Relaxed structures from a DFT study of Ta(NtBu)(NEt2)3 adsorbed on 4H-SiC(0001), with one H on each top Si atom

They can include metastable forms and reference structures, such as a clean host or a free molecule. Learned potentials proposed many of the starting structures, and made any amorphous part.

A slab (C92H77N4Si76Ta), relaxed in r2SCAN+rVV10 with the first 57 atoms held:
250
Lattice="13.4033 0 0 -6.7016 11.6076 0 0 0 35" pbc="T T F"
H 0 0 5
H 5.291 0.611 5
H 10.582 1.222 5
H 2.469 1.833 5
H 7.76 2.444 5
H -0.353 3.055 5
H 4.938 3.666 5
H 10.229 4.277 5
H 2.116 4.887 5
H 7.407 5.498 5
H -0.705 6.109 5
H 4.585 6.72 5
H -3.527 7.331 5
H 1.764 7.942 5
H 7.054 8.553 5
H -1.058 9.164 5
H 4.233 9.775 5
H -3.88 10.386 5
H 1.411 10.997 5
C 0 0 6.098
C 5.291 0.611 6.098
C 10.582 1.222 6.098
C 2.469 1.833 6.098
C 7.76 2.444 6.098
C -0.353 3.055 6.098
C 4.938 3.666 6.098
C 10.229 4.277 6.098
C 2.116 4.887 6.098
C 7.407 5.498 6.098
C -0.705 6.109 6.098
C 4.585 6.72 6.098
C -3.527 7.331 6.098
C 1.764 7.942 6.098
C 7.054 8.553 6.098
C -1.058 9.164 6.098
C 4.233 9.775 6.098
C -3.88 10.386 6.098
C 1.411 10.997 6.098
Si 3.527 0.407 6.729
Si 8.818 1.018 6.729
Si 0.705 1.629 6.729
Si 5.996 2.24 6.729
Si 11.287 2.851 6.729
Si 3.175 3.462 6.729
Si 8.465 4.073 6.729
Si 0.353 4.684 6.729
Si 5.644 5.295 6.729
Si -2.469 5.906 6.729
Si 2.822 6.517 6.729
Si 8.113 7.128 6.729
Si 0 7.738 6.729
Si 5.291 8.349 6.729
Si -2.822 8.96 6.729
Si 2.469 9.571 6.729
Si -5.644 10.182 6.729
Si -0.353 10.793 6.729
Si 4.938 11.404 6.729
C 3.527 0.407 8.617
C 8.818 1.018 8.617
C 0.706 1.629 8.617
C 5.996 2.24 8.617
C 11.287 2.851 8.617
C 3.175 3.462 8.617
C 8.465 4.073 8.617
C 0.353 4.684 8.617
C 5.643 5.295 8.617
C -2.469 5.906 8.617
C 2.822 6.516 8.617
C 8.113 7.128 8.617
C 0 7.738 8.617
C 5.291 8.349 8.617
C -2.822 8.96 8.617
C 2.469 9.571 8.617
C -5.644 10.182 8.617
C -0.353 10.793 8.617
C 4.938 11.404 8.617
Si 0 0 9.245
Si 5.291 0.611 9.246
Si 10.582 1.222 9.245
Si 2.469 1.833 9.246
Si 7.76 2.444 9.246
Si -0.352 3.054 9.245
Si 4.938 3.665 9.246
Si 10.229 4.276 9.245
Si 2.116 4.887 9.245
Si 7.407 5.498 9.245
Si -0.705 6.109 9.245
Si 4.585 6.72 9.245
Si -3.527 7.331 9.245
Si 1.764 7.942 9.245
Si 7.054 8.553 9.246
Si -1.058 9.164 9.245
Si 4.233 9.775 9.245
Si -3.88 10.385 9.246
Si 1.411 10.997 9.245
C 0 0 11.129
C 5.291 0.611 11.13
C 10.582 1.222 11.129
C 2.469 1.833 11.129
C 7.76 2.443 11.13
C -0.352 3.054 11.127
C 4.938 3.665 11.13
C 10.228 4.276 11.128
C 2.116 4.888 11.129
C 7.407 5.498 11.128
C -0.705 6.109 11.128
C 4.585 6.72 11.128
C -3.527 7.331 11.129
C 1.764 7.942 11.129
C 7.054 8.553 11.129
C -1.058 9.164 11.129
C 4.233 9.775 11.129
C -3.88 10.385 11.13
C 1.411 10.997 11.129
Si 1.763 0.204 11.764
Si 7.054 0.815 11.765
Si 12.346 1.425 11.763
Si 4.233 2.036 11.765
Si 9.523 2.647 11.763
Si 1.411 3.258 11.763
Si 6.702 3.869 11.764
Si -1.411 4.479 11.76
Si 3.88 5.091 11.764
Si 9.17 5.702 11.762
Si 1.057 6.313 11.764
Si 6.349 6.924 11.763
Si -1.764 7.534 11.763
Si 3.527 8.146 11.763
Si -4.585 8.756 11.766
Si 0.706 9.368 11.762
Si 5.996 9.979 11.764
Si -2.116 10.589 11.764
Si 3.174 11.2 11.763
C -1.411 4.479 13.649
C 1.763 0.204 13.655
C 7.055 0.815 13.659
C 12.346 1.425 13.655
C 4.233 2.036 13.659
C 9.524 2.647 13.656
C 1.411 3.259 13.656
C 6.702 3.869 13.657
C 3.88 5.091 13.656
C 9.169 5.703 13.653
C 1.057 6.313 13.656
C 6.348 6.924 13.654
C -1.764 7.533 13.654
C 3.528 8.145 13.655
C -4.585 8.756 13.659
C 0.706 9.368 13.653
C 5.996 9.979 13.656
C -2.115 10.588 13.656
C 3.174 11.2 13.655
Si 0.001 0 14.272
Si 5.29 0.609 14.275
Si 10.582 1.221 14.27
Si 2.468 1.833 14.273
Si 7.761 2.445 14.273
Si -0.353 3.055 14.27
Si 4.938 3.666 14.273
Si 10.23 4.278 14.265
Si 2.116 4.888 14.27
Si 7.406 5.5 14.271
Si -0.708 6.106 14.272
Si 4.585 6.72 14.272
Si -3.526 7.329 14.276
Si 1.764 7.943 14.27
Si 7.052 8.552 14.273
Si -1.057 9.162 14.269
Si 4.232 9.775 14.272
Si -3.88 10.387 14.273
Si 1.411 10.996 14.272
H 0.001 0 15.764
H 5.29 0.607 15.767
H 10.584 1.214 15.759
H 2.466 1.833 15.765
H 7.763 2.449 15.766
H -0.351 3.059 15.761
H 4.939 3.667 15.765
H 10.235 4.288 15.752
H 2.118 4.891 15.761
H 7.401 5.504 15.761
H -0.721 6.09 15.761
H 4.585 6.72 15.763
H -3.517 7.319 15.767
H 1.767 7.947 15.76
H 7.041 8.549 15.762
H -1.047 9.158 15.759
H 4.231 9.775 15.763
H -3.881 10.398 15.76
H 1.412 10.993 15.764
H -4.571 8.645 17.442
H 8.902 4.596 17.519
H 11.346 3.307 17.603
H 0.76 6.605 17.588
H -2.263 9.732 17.618
H 9.769 2.532 17.776
H -0.604 7.69 17.78
H 1.443 4.603 18.04
H 1.542 8.87 18.156
H -5.266 10.086 18.208
C 10.702 2.761 18.295
C 0.196 7.189 18.33
H 8.492 6.061 18.392
C -4.824 9.104 18.399
H -2.967 11.142 18.432
H 11.183 1.813 18.543
H 0.025 3.668 18.514
H 6.642 4.441 18.533
C 8.723 5.003 18.524
C -2.55 10.143 18.588
C 0.899 4.199 18.895
C 1.115 8.241 18.941
H 7.833 8.477 18.893
C 7.532 4.284 19.145
H 7.694 3.206 19.215
H -1.65 10.232 19.2
N 9.941 4.928 19.321
N -0.425 6.296 19.302
C -3.568 9.221 19.27
H 1.554 3.478 19.39
N -2.993 7.917 19.432
H 1.946 7.791 19.49
C 10.452 3.579 19.555
H 0.56 8.881 19.628
C 0.482 5.299 19.867
Ta -2.297 6.379 20.006
H -2.005 3.665 20.112
H 7.332 4.664 20.15
H 9.776 3.024 20.221
H 1.381 5.789 20.27
H -4.43 10.774 20.533
C -3.951 9.797 20.64
H -0.008 4.843 20.737
H -4.641 9.121 21.148
H -3.063 9.913 21.265
H -1.057 8.648 21.371
N -2.292 6.277 22.02
H 10.184 4.403 22.069
H 0.137 7.554 22.076
H 8.363 6.106 22.241
C -0.732 8.175 22.302
C 10.301 5.278 22.713
C -1.851 7.346 22.906
H -0.427 8.966 22.99
C 8.916 5.771 23.122
H -2.685 8.012 23.174
H -2.557 4.935 23.606
H 8.348 4.972 23.604
H 8.976 6.606 23.822
H -1.501 6.897 23.848

A slab (C92H77N4Si76Ta), relaxed in r2SCAN+rVV10 with the first 57 atoms held:
250
Lattice="13.4033 0 0 -6.7016 11.6076 0 0 0 35" pbc="T T F"
H 0 0 5
H 5.291 0.611 5
H 10.582 1.222 5
H 2.469 1.833 5
H 7.76 2.444 5
H -0.353 3.055 5
H 4.938 3.666 5
H 10.229 4.277 5
H 2.116 4.887 5
H 7.407 5.498 5
H -0.705 6.109 5
H 4.585 6.72 5
H -3.527 7.331 5
H 1.764 7.942 5
H 7.054 8.553 5
H -1.058 9.164 5
H 4.233 9.775 5
H -3.88 10.386 5
H 1.411 10.997 5
C 0 0 6.098
C 5.291 0.611 6.098
C 10.582 1.222 6.098
C 2.469 1.833 6.098
C 7.76 2.444 6.098
C -0.353 3.055 6.098
C 4.938 3.666 6.098
C 10.229 4.277 6.098
C 2.116 4.887 6.098
C 7.407 5.498 6.098
C -0.705 6.109 6.098
C 4.585 6.72 6.098
C -3.527 7.331 6.098
C 1.764 7.942 6.098
C 7.054 8.553 6.098
C -1.058 9.164 6.098
C 4.233 9.775 6.098
C -3.88 10.386 6.098
C 1.411 10.997 6.098
Si 3.527 0.407 6.729
Si 8.818 1.018 6.729
Si 0.705 1.629 6.729
Si 5.996 2.24 6.729
Si 11.287 2.851 6.729
Si 3.175 3.462 6.729
Si 8.465 4.073 6.729
Si 0.353 4.684 6.729
Si 5.644 5.295 6.729
Si -2.469 5.906 6.729
Si 2.822 6.517 6.729
Si 8.113 7.128 6.729
Si 0 7.738 6.729
Si 5.291 8.349 6.729
Si -2.822 8.96 6.729
Si 2.469 9.571 6.729
Si -5.644 10.182 6.729
Si -0.353 10.793 6.729
Si 4.938 11.404 6.729
C 3.527 0.408 8.617
C 8.818 1.018 8.617
C 0.705 1.629 8.617
C 5.996 2.24 8.617
C 11.287 2.851 8.617
C 3.175 3.462 8.617
C 8.465 4.073 8.617
C 0.353 4.684 8.617
C 5.644 5.295 8.617
C -2.469 5.906 8.617
C 2.822 6.517 8.617
C 8.113 7.128 8.617
C 0 7.739 8.617
C 5.291 8.35 8.617
C -2.822 8.961 8.617
C 2.469 9.572 8.617
C -5.643 10.182 8.617
C -0.353 10.793 8.617
C 4.938 11.404 8.617
Si 0 0 9.246
Si 5.291 0.611 9.246
Si 10.582 1.222 9.245
Si 2.469 1.833 9.245
Si 7.76 2.444 9.245
Si -0.352 3.055 9.245
Si 4.938 3.666 9.245
Si 10.229 4.277 9.245
Si 2.117 4.888 9.245
Si 7.407 5.499 9.246
Si -0.705 6.11 9.245
Si 4.585 6.721 9.246
Si -3.527 7.332 9.245
Si 1.764 7.943 9.245
Si 7.054 8.553 9.245
Si -1.058 9.164 9.246
Si 4.233 9.775 9.245
Si -3.88 10.386 9.245
Si 1.411 10.997 9.245
C 0 0.001 11.129
C 5.291 0.611 11.129
C 10.582 1.223 11.129
C 2.469 1.833 11.129
C 7.76 2.444 11.129
C -0.352 3.055 11.129
C 4.938 3.666 11.129
C 10.229 4.277 11.127
C 2.117 4.888 11.128
C 7.407 5.499 11.129
C -0.705 6.11 11.129
C 4.586 6.721 11.129
C -3.527 7.332 11.128
C 1.764 7.943 11.129
C 7.054 8.554 11.128
C -1.058 9.165 11.129
C 4.233 9.775 11.129
C -3.879 10.387 11.129
C 1.411 10.997 11.129
Si 1.764 0.204 11.764
Si 7.054 0.816 11.764
Si 12.345 1.427 11.763
Si 4.232 2.037 11.763
Si 9.523 2.649 11.763
Si 1.411 3.259 11.763
Si 6.701 3.87 11.763
Si -1.411 4.481 11.763
Si 3.88 5.092 11.764
Si 9.172 5.702 11.763
Si 1.06 6.314 11.761
Si 6.349 6.925 11.764
Si -1.764 7.536 11.763
Si 3.528 8.146 11.765
Si -4.586 8.758 11.762
Si 0.706 9.368 11.764
Si 5.996 9.979 11.764
Si -2.116 10.59 11.764
Si 3.174 11.201 11.762
C 1.763 0.205 13.657
C 7.055 0.816 13.657
C 12.345 1.427 13.655
C 4.232 2.036 13.654
C 9.522 2.65 13.655
C 1.412 3.26 13.655
C 6.701 3.87 13.654
C -1.411 4.481 13.655
C 3.88 5.092 13.656
C 9.173 5.702 13.653
C 1.061 6.314 13.651
C 6.35 6.925 13.656
C -1.764 7.535 13.656
C 3.528 8.146 13.659
C -4.586 8.759 13.651
C 0.706 9.368 13.658
C 5.996 9.98 13.657
C -2.116 10.59 13.657
C 3.174 11.201 13.653
Si -0.001 0.002 14.273
Si 5.291 0.612 14.273
Si 10.58 1.224 14.265
Si 2.469 1.834 14.272
Si 7.759 2.446 14.274
Si -0.352 3.057 14.27
Si 4.937 3.665 14.271
Si 10.229 4.278 14.277
Si 2.117 4.889 14.272
Si 7.41 5.498 14.269
Si -0.702 6.109 14.265
Si 4.587 6.72 14.275
Si -3.53 7.334 14.268
Si 1.764 7.942 14.272
Si 7.055 8.554 14.272
Si -1.058 9.164 14.273
Si 4.233 9.777 14.273
Si -3.88 10.386 14.272
Si 1.412 10.999 14.272
H 13.4 0.004 15.765
H 5.292 0.613 15.764
H 10.573 1.22 15.752
H 2.469 1.836 15.763
H 7.757 2.45 15.764
H -0.347 3.061 15.76
H 4.928 3.659 15.759
H 10.23 4.274 15.769
H 2.113 4.891 15.764
H 7.421 5.494 15.757
H -0.686 6.107 15.753
H 4.59 6.718 15.766
H -3.543 7.346 15.755
H 1.76 7.938 15.764
H 7.059 8.556 15.763
H -1.057 9.161 15.765
H 4.231 9.782 15.765
H -3.881 10.381 15.763
H 1.416 11.001 15.764
H -2.019 6.287 17.399
H 9.261 1.442 17.649
H 6.389 4.346 17.552
H 11.854 2.297 17.688
H 7.332 6.716 17.692
H 11.393 0.604 17.892
H -2.67 8.63 17.925
H 0.107 5.952 18.044
H -3.674 6.4 17.96
H -0.223 4.229 18.235
H 4.902 4.963 18.298
C -2.637 6.503 18.281
C 11.853 1.46 18.389
H 7.943 2.171 18.549
C 5.886 4.532 18.502
H 5.884 7.296 18.532
H -0.516 1.194 18.615
C 8.863 1.596 18.662
C 6.865 6.833 18.672
C -2.383 7.94 18.723
H 1.102 11.325 18.693
C 0.02 5.147 18.776
H -1.33 8.124 18.949
H 5.748 3.573 19.008
H 0.998 5.023 19.247
C 8.554 0.241 19.288
N -2.407 5.5 19.314
H 7.486 7.506 19.268
H 2.736 11.209 19.337
N 9.78 2.411 19.447
C 6.736 5.471 19.367
N 8.039 4.896 19.534
H -2.97 8.181 19.612
C 11.106 1.836 19.662
C -1.042 5.455 19.828
Ta 9.616 4.279 20.093
H 11.709 2.57 20.219
H 8.167 0.364 20.302
H 11.042 0.96 20.324
H -0.79 6.403 20.327
H -0.999 4.697 20.619
H 5.053 6.05 20.626
C 6.066 5.653 20.735
H 6.013 4.694 21.255
H 6.645 6.344 21.351
H 9.024 6.829 21.36
N 9.75 4.281 22.104
H -2.762 6.882 22.069
H 10.384 2.293 22.213
C -3.821 6.742 22.297
H 7.899 2.261 22.457
C 9.88 3.03 22.844
C 9.343 5.394 22.953
H -4.146 7.551 22.954
H 8.282 5.314 23.233
C 8.552 2.441 23.314
H 10.535 3.196 23.713
H 8.712 1.493 23.833
H 9.914 5.344 23.892
H 8.035 3.113 24

A slab (C92H77N4Si76Ta), relaxed in r2SCAN+rVV10 with the first 57 atoms held:
250
Lattice="13.4033 0 0 -6.7016 11.6076 0 0 0 35" pbc="T T F"
H 0 0 5
H 5.291 0.611 5
H 10.582 1.222 5
H 2.469 1.833 5
H 7.76 2.444 5
H -0.353 3.055 5
H 4.938 3.666 5
H 10.229 4.277 5
H 2.116 4.887 5
H 7.407 5.498 5
H -0.705 6.109 5
H 4.585 6.72 5
H -3.527 7.331 5
H 1.764 7.942 5
H 7.054 8.553 5
H -1.058 9.164 5
H 4.233 9.775 5
H -3.88 10.386 5
H 1.411 10.997 5
C 0 0 6.098
C 5.291 0.611 6.098
C 10.582 1.222 6.098
C 2.469 1.833 6.098
C 7.76 2.444 6.098
C -0.353 3.055 6.098
C 4.938 3.666 6.098
C 10.229 4.277 6.098
C 2.116 4.887 6.098
C 7.407 5.498 6.098
C -0.705 6.109 6.098
C 4.585 6.72 6.098
C -3.527 7.331 6.098
C 1.764 7.942 6.098
C 7.054 8.553 6.098
C -1.058 9.164 6.098
C 4.233 9.775 6.098
C -3.88 10.386 6.098
C 1.411 10.997 6.098
Si 3.527 0.407 6.729
Si 8.818 1.018 6.729
Si 0.705 1.629 6.729
Si 5.996 2.24 6.729
Si 11.287 2.851 6.729
Si 3.175 3.462 6.729
Si 8.465 4.073 6.729
Si 0.353 4.684 6.729
Si 5.644 5.295 6.729
Si -2.469 5.906 6.729
Si 2.822 6.517 6.729
Si 8.113 7.128 6.729
Si 0 7.738 6.729
Si 5.291 8.349 6.729
Si -2.822 8.96 6.729
Si 2.469 9.571 6.729
Si -5.644 10.182 6.729
Si -0.353 10.793 6.729
Si 4.938 11.404 6.729
C 3.527 0.407 8.617
C 8.818 1.018 8.617
C 0.705 1.629 8.617
C 5.996 2.24 8.617
C 11.287 2.851 8.617
C 3.174 3.462 8.617
C 8.465 4.073 8.617
C 0.352 4.684 8.617
C 5.643 5.295 8.617
C -2.469 5.906 8.617
C 2.822 6.516 8.617
C 8.112 7.127 8.617
C 0 7.738 8.617
C 5.291 8.349 8.617
C -2.822 8.96 8.617
C 2.469 9.571 8.616
C -5.644 10.182 8.617
C -0.353 10.793 8.617
C 4.938 11.404 8.617
Si 0 0 9.246
Si 5.29 0.611 9.245
Si 10.581 1.222 9.245
Si 2.469 1.832 9.245
Si 7.759 2.444 9.245
Si -0.353 3.055 9.245
Si 4.938 3.665 9.246
Si 10.229 4.277 9.246
Si 2.116 4.887 9.245
Si 7.407 5.498 9.246
Si -0.706 6.109 9.245
Si 4.585 6.72 9.246
Si -3.527 7.331 9.246
Si 1.764 7.942 9.245
Si 7.054 8.553 9.246
Si -1.059 9.164 9.245
Si 4.233 9.774 9.245
Si -3.881 10.386 9.246
Si 1.41 10.996 9.245
C -0.001 0 11.13
C 5.29 0.611 11.129
C 10.581 1.222 11.129
C 2.469 1.832 11.129
C 7.759 2.444 11.128
C -0.353 3.054 11.129
C 4.938 3.665 11.129
C 10.229 4.277 11.129
C 2.116 4.887 11.128
C 7.407 5.498 11.131
C -0.707 6.109 11.128
C 4.585 6.72 11.13
C -3.528 7.33 11.13
C 1.763 7.942 11.128
C 7.053 8.552 11.13
C -1.059 9.163 11.129
C 4.232 9.774 11.128
C -3.881 10.385 11.13
C 1.41 10.996 11.127
Si 1.763 0.204 11.765
Si 7.055 0.815 11.761
Si 12.344 1.425 11.764
Si 4.232 2.036 11.764
Si 9.523 2.647 11.763
Si 1.411 3.257 11.762
Si 6.701 3.869 11.764
Si -1.411 4.48 11.764
Si 3.879 5.09 11.764
Si 9.17 5.701 11.766
Si 1.057 6.314 11.761
Si 6.348 6.923 11.765
Si -1.764 7.534 11.765
Si 3.527 8.145 11.764
Si -4.586 8.756 11.763
Si 0.705 9.367 11.763
Si 5.995 9.978 11.764
Si -2.117 10.589 11.763
Si 3.174 11.199 11.762
C 1.056 6.315 13.65
C 1.762 0.204 13.659
C 7.056 0.815 13.652
C 12.344 1.425 13.656
C 4.232 2.036 13.656
C 9.522 2.647 13.654
C 1.411 3.257 13.653
C 6.7 3.869 13.657
C -1.411 4.48 13.657
C 3.879 5.09 13.656
C 9.17 5.701 13.659
C 6.348 6.923 13.659
C -1.765 7.534 13.658
C 3.526 8.145 13.657
C -4.587 8.755 13.655
C 0.704 9.368 13.656
C 5.995 9.978 13.656
C -2.117 10.589 13.655
C 3.173 11.198 13.652
Si 13.401 0 14.275
Si 5.293 0.611 14.268
Si 10.578 1.22 14.269
Si 2.468 1.833 14.276
Si 7.76 2.443 14.272
Si -0.351 3.054 14.271
Si 4.936 3.664 14.273
Si 10.229 4.274 14.275
Si 2.112 4.889 14.265
Si 7.406 5.497 14.274
Si -0.705 6.109 14.273
Si 4.583 6.718 14.274
Si -3.528 7.331 14.274
Si 1.762 7.941 14.27
Si 7.054 8.553 14.272
Si -1.059 9.164 14.273
Si 4.231 9.775 14.272
Si -3.88 10.384 14.268
Si 1.411 10.997 14.27
H 13.396 0 15.765
H 5.307 0.612 15.755
H 10.566 1.211 15.755
H 2.466 1.836 15.769
H 7.759 2.44 15.763
H -0.339 3.053 15.761
H 4.937 3.662 15.765
H 10.23 4.27 15.765
H 2.099 4.9 15.75
H 7.405 5.496 15.766
H -0.698 6.109 15.764
H 4.58 6.715 15.767
H -3.53 7.334 15.765
H 1.76 7.94 15.761
H 7.056 8.557 15.763
H -1.06 9.167 15.764
H 4.231 9.777 15.764
H -3.881 10.373 15.758
H 1.41 10.999 15.761
H 12.024 1.739 17.548
H 3.31 4.33 17.627
H -4.926 11.194 17.595
H -2.642 10.876 17.697
H 4.142 1.032 17.799
H -0.853 4.222 17.791
H 2.022 6.452 17.877
H 1.613 4.038 17.953
H 10.406 2.085 18.188
C 4.346 0.104 18.339
C 2.533 4.42 18.401
H 7.581 9.004 18.367
H 5.422 0.032 18.514
C 11.429 1.813 18.46
H -2.431 4.539 18.532
H 5.319 4.561 18.515
C -5.278 11.073 18.63
H -6.321 11.395 18.639
C -1.4 4.236 18.735
H 5.414 2.822 18.805
C 2.347 5.891 18.757
H 11.413 0.831 18.938
H -4.166 9.218 18.923
C -5.183 9.604 19.019
H 3.272 6.348 19.114
C 5.345 3.796 19.293
C -1.356 2.854 19.4
H -0.939 4.983 19.385
N 2.151 0.361 19.519
N 2.854 3.559 19.532
H 1.588 6.002 19.534
C 3.58 0.09 19.654
N 0.007 2.494 19.659
H 6.253 3.954 19.878
H 7.895 9.456 20.051
C 4.117 3.869 20.197
H -2.957 10.745 20.178
H 4.011 0.857 20.317
Ta 1.649 2.131 20.252
H 10.203 3.118 20.531
C 11.257 2.889 20.714
H 4.072 4.866 20.66
H 4.241 3.169 21.032
H 11.323 1.921 21.215
H -1.739 3.649 21.383
H 0.507 4.436 21.59
H 2.862 0.319 22.302
N 1.732 2.075 22.261
H 2.019 4.802 22.427
H -6.226 11.239 22.541
C 1.006 4.419 22.563
C 2.189 0.878 22.958
C 1.034 3.011 23.135
H 0.464 5.094 23.228
H 0.004 2.681 23.334
C -5.639 11.559 23.405
H 2.785 1.18 23.833
H -5.237 10.671 23.899
H 0.391 0.448 24.107
H 1.547 3.028 24.108

A slab (C92H77N4Si76Ta), relaxed in r2SCAN+rVV10 with the first 57 atoms held:
250
Lattice="13.4033 0 0 -6.7016 11.6076 0 0 0 35" pbc="T T F"
H 0 0 5
H 5.291 0.611 5
H 10.582 1.222 5
H 2.469 1.833 5
H 7.76 2.444 5
H -0.353 3.055 5
H 4.938 3.666 5
H 10.229 4.277 5
H 2.116 4.887 5
H 7.407 5.498 5
H -0.705 6.109 5
H 4.585 6.72 5
H -3.527 7.331 5
H 1.764 7.942 5
H 7.054 8.553 5
H -1.058 9.164 5
H 4.233 9.775 5
H -3.88 10.386 5
H 1.411 10.997 5
C 0 0 6.098
C 5.291 0.611 6.098
C 10.582 1.222 6.098
C 2.469 1.833 6.098
C 7.76 2.444 6.098
C -0.353 3.055 6.098
C 4.938 3.666 6.098
C 10.229 4.277 6.098
C 2.116 4.887 6.098
C 7.407 5.498 6.098
C -0.705 6.109 6.098
C 4.585 6.72 6.098
C -3.527 7.331 6.098
C 1.764 7.942 6.098
C 7.054 8.553 6.098
C -1.058 9.164 6.098
C 4.233 9.775 6.098
C -3.88 10.386 6.098
C 1.411 10.997 6.098
Si 3.527 0.407 6.729
Si 8.818 1.018 6.729
Si 0.705 1.629 6.729
Si 5.996 2.24 6.729
Si 11.287 2.851 6.729
Si 3.175 3.462 6.729
Si 8.465 4.073 6.729
Si 0.353 4.684 6.729
Si 5.644 5.295 6.729
Si -2.469 5.906 6.729
Si 2.822 6.517 6.729
Si 8.113 7.128 6.729
Si 0 7.738 6.729
Si 5.291 8.349 6.729
Si -2.822 8.96 6.729
Si 2.469 9.571 6.729
Si -5.644 10.182 6.729
Si -0.353 10.793 6.729
Si 4.938 11.404 6.729
C 3.527 0.407 8.617
C 8.818 1.018 8.617
C 0.706 1.629 8.617
C 5.996 2.24 8.617
C 11.287 2.851 8.617
C 3.175 3.462 8.617
C 8.465 4.073 8.617
C 0.353 4.684 8.616
C 5.644 5.295 8.617
C -2.469 5.906 8.617
C 2.822 6.517 8.617
C 8.112 7.128 8.617
C 0 7.738 8.617
C 5.291 8.35 8.617
C -2.822 8.96 8.617
C 2.469 9.571 8.617
C -5.644 10.182 8.617
C -0.353 10.793 8.617
C 4.938 11.404 8.617
Si 0 0 9.245
Si 5.291 0.611 9.245
Si 10.581 1.222 9.245
Si 2.47 1.833 9.245
Si 7.76 2.444 9.245
Si -0.353 3.055 9.245
Si 4.938 3.666 9.246
Si 10.229 4.277 9.245
Si 2.116 4.888 9.245
Si 7.407 5.499 9.246
Si -0.705 6.109 9.245
Si 4.585 6.721 9.246
Si -3.527 7.331 9.245
Si 1.764 7.942 9.246
Si 7.054 8.553 9.245
Si -1.058 9.164 9.245
Si 4.232 9.775 9.246
Si -3.88 10.386 9.245
Si 1.411 10.996 9.245
C 0 0 11.129
C 5.291 0.611 11.129
C 10.581 1.222 11.129
C 2.47 1.833 11.128
C 7.76 2.444 11.128
C -0.353 3.055 11.127
C 4.938 3.666 11.129
C 10.228 4.277 11.129
C 2.116 4.888 11.128
C 7.407 5.499 11.13
C -0.706 6.11 11.129
C 4.585 6.721 11.129
C -3.528 7.331 11.129
C 1.764 7.942 11.13
C 7.054 8.553 11.129
C -1.057 9.164 11.128
C 4.232 9.775 11.129
C -3.88 10.386 11.128
C 1.411 10.996 11.129
Si 1.764 0.204 11.762
Si 7.055 0.815 11.762
Si 12.345 1.427 11.761
Si 4.232 2.037 11.765
Si 9.523 2.648 11.764
Si 1.411 3.258 11.762
Si 6.702 3.869 11.763
Si -1.411 4.48 11.762
Si 3.88 5.092 11.762
Si 9.171 5.702 11.765
Si 1.058 6.313 11.764
Si 6.349 6.924 11.765
Si -1.764 7.536 11.762
Si 3.527 8.146 11.765
Si -4.585 8.757 11.763
Si 0.705 9.367 11.764
Si 5.996 9.979 11.763
Si -2.116 10.589 11.761
Si 3.175 11.201 11.764
C 1.765 0.204 13.653
C 7.056 0.815 13.653
C 12.345 1.429 13.652
C 4.233 2.036 13.66
C 9.523 2.648 13.657
C 1.411 3.256 13.652
C 6.702 3.869 13.655
C -1.411 4.481 13.653
C 3.88 5.092 13.653
C 9.171 5.702 13.658
C 1.057 6.312 13.657
C 6.349 6.924 13.658
C -1.765 7.537 13.652
C 3.527 8.146 13.658
C -4.586 8.757 13.656
C 0.706 9.367 13.658
C 5.996 9.979 13.654
C -2.116 10.588 13.652
C 3.175 11.201 13.657
Si 0 0.003 14.264
Si 5.293 0.608 14.266
Si 10.583 1.223 14.272
Si 2.467 1.832 14.278
Si 7.759 2.443 14.272
Si -0.351 3.057 14.271
Si 4.939 3.668 14.271
Si 10.23 4.277 14.273
Si 2.117 4.884 14.268
Si 7.407 5.498 14.273
Si -0.709 6.111 14.27
Si 4.585 6.72 14.274
Si -3.527 7.333 14.272
Si 1.763 7.941 14.275
Si 7.054 8.555 14.273
Si -1.059 9.164 14.272
Si 4.233 9.775 14.273
Si -3.88 10.387 14.27
Si 1.411 10.997 14.272
H -0.005 0.012 15.75
H 5.306 0.593 15.755
H 10.588 1.221 15.764
H 2.457 1.83 15.769
H 7.756 2.44 15.763
H -0.348 3.061 15.761
H 4.942 3.683 15.76
H 10.233 4.275 15.765
H 2.121 4.871 15.756
H 7.405 5.495 15.765
H -0.725 6.117 15.757
H 4.584 6.717 15.765
H -3.525 7.335 15.763
H 1.763 7.938 15.767
H 7.054 8.558 15.764
H -1.063 9.165 15.764
H 4.237 9.778 15.765
H -3.875 10.388 15.76
H 1.409 11 15.764
H 4.545 1.71 17.39
H 0.553 5.21 17.485
H -0.727 1.258 17.603
H 3.079 5.497 17.725
H -5.415 10.967 17.692
H 6.316 3.376 17.936
H 6.268 10.601 17.86
H 3.875 3.224 17.96
H -1.467 11.277 18.04
H 0.364 6.806 18.239
C 4.447 2.351 18.277
H -3.132 10.733 18.258
C 0.441 5.732 18.436
C 7.227 10.595 18.381
H -0.711 2.776 18.484
C -0.783 1.695 18.61
H 10.463 1.744 18.637
H 2.873 7.037 18.577
H 7.461 9.558 18.633
C 5.837 2.792 18.726
C 2.923 5.952 18.705
C -2.205 10.971 18.784
H 6.49 1.944 18.946
H -0.489 5.396 18.902
C 11.278 1.334 19.236
H 11.131 0.253 19.293
N 3.663 1.675 19.304
C 1.635 5.416 19.344
H 3.785 5.715 19.333
H -1.833 10.061 19.26
N 0.366 1.282 19.404
N 1.734 3.994 19.5
H 5.773 3.414 19.622
C -6.219 11.452 19.64
C 4.265 0.453 19.827
Ta 1.926 2.313 20.063
H 11.203 1.741 20.247
H -5.296 11.276 20.215
H 5.218 0.681 20.328
H 6.372 11.103 20.293
H 3.615 0.062 20.618
H 1.299 7.16 20.609
C 1.429 6.079 20.713
H 0.543 5.665 21.198
H 3.879 4.038 21.357
H 2.291 5.893 21.356
N 1.961 2.201 22.077
H 4.678 2.632 22.067
H 0.485 0.724 22.173
C 4.056 3.501 22.293
H -0.692 2.917 22.367
C 0.895 1.518 22.804
C 2.747 3.078 22.936
H 4.612 4.165 22.958
C -0.248 2.431 23.239
H 2.177 3.977 23.214
H 1.326 1.023 23.687
H -1.026 1.859 23.751
H 2.962 2.546 23.875
H 0.097 3.209 23.922
